Calculated properties

trigonal CrW2Si2C5 (P3m1), constrained to the W2HfSi2C5 lattice by HSE06 => density of states within about 0.2 eV of the Fermi level 0.223 states/eV per atom, spin polarisation near the Fermi level 29.29 %, largest spin moment on one atom 2.465 μB
tetragonal HgIrCu2 (P4/mmm) by AM05 => density of states within about 0.2 eV of the Fermi level 0.570 states/eV per atom, mean Fermi velocity 4.388 10⁵ m/s
hexagonal InCu2Au3 (P-6m2), constrained to the Au3Ag2In lattice by r2SCAN (remark: doubtful) => density of states within about 0.2 eV of the Fermi level 0.272 states/eV per atom
orthorhombic LiAuCa (Imm2), pressurized to 1.5 GPa by rVV10 => density of states within about 0.2 eV of the Fermi level 0.473 states/eV per atom